{"compound": "orthorhombic Ti3Mo", "space_group": "Imma, #74", "method": "DFT-r2SCAN", "remark": "doubtful: the average over energy may be far from the value at the Fermi level itself, and can even change the other way", "density of states within about 0.4 eV of the Fermi level [states/eV per atom]": 1.263}
{"compound": "monoclinic Sn2PbO6", "space_group": "Cm, #8", "method": "DFT-HSE06", "mean electron effective mass [m_e]": 0.24}
{"compound": "monoclinic tungsten trioxide", "space_group": "P21/c, #14", "system": "[001]–[010] shear strain: +1.2%", "method": "WC", "calculated smallest direct gap [eV]": 1.540, "lab value": "unstrained WO3 (monoclinic, P21/c): band gap = 2.8 eV"}
{"compound": "AlB3N4", "space_group": "P-43m", "system": "-1.5% uniaxial strain along [110]", "method": "PET-OMAD-S+D3(BJ) (machine-learned potential)", "volume [Å³/atom]": 6.8}